First-principles data

With WC, we obtain for ScCoNiB2 (space group I-4m2) a volume of 9.9 Å³ per atom.

With HSE06 hybrid DFT, we obtain for CuGaHg2S3Te (space group P1) a hole mass (harmonic mean over directions) of 0.274 m_e and an energy of mixing from CuHg2GaTe4 and CuHg2GaS4 in the I-4 structure of 25.18 meV/atom.

Calculations on AsGeTa (space group I4mm) with HSE06 hybrid DFT yield a bulk modulus of 159 GPa.

With DFT (PBEsol), we obtain for AgCuHgS4Sn (space group I-4) (+2.25% isotropic strain within the (001) plane) a calculated band gap of 0.00 eV.